First-principles data

crystal & symmetry & functional & remark & formation energy [eV per atom] \\
\hline
KNa₄AuSb₂ & R-3m, No. 166 & r²SCAN & doubtful: it includes the strain energy of another functional's geometry & -0.6 \\
Ti3Ni5 & Im-3m & SevenNet-l3i5 (machine-learned potential) & - & -0.3 \\
Ti₂Si₃C₅ & P3m1, No. 156 & GGA-PBE & doubtful: it includes the strain energy of another functional's geometry & -0.2 \\
Ca₂TiCrO₆ & P4/mmm, No. 123 & GGA-PBEsol & doubtful: it includes the strain energy of another functional's geometry & -2.9 \\